First-principles data

HSE06 on r2SCAN geometries run on melt-quenched amorphous InGaZnO4 (quench rate 270 K/ps), Ga atom (bonded to 4 O; 3.08 Å from the defect) (the higher in coupling of 2 such) at an O vacancy holding two H (charge 0; as two H on metals; the missing O was bonded to 2 In and 2 Ga; nearest metals Ga at 1.8 Å, In at 2.1 Å, Ga at 2.4 Å, In at 2.5 Å and In at 3.6 Å) (remark: such values missed their lab check; a learned potential made the glass) finished: ⁷¹Ga quadrupole coupling C_Q (eQV_zz/h) = 16.4 MHz